{"formula": "monoclinic CaThSi2(001) slab", "sg": "C2/c", "xc": "r2SCAN", "remark": "on (001), next to Ca, Si and Th, at a higher saddle than the lowest, with the bond at 1.43 Å", "transition-state energy for splitting N2 in r2SCAN [eV]": -0.26}
{"formula": "monoclinic TaWB2(210) slab", "sg": "P21/m", "xc": "r2SCAN", "remark": "on (210), next to Ta, at a higher saddle than the lowest, with the bond at 1.24 Å", "transition-state energy for splitting N2 in r2SCAN [eV]": 0.64}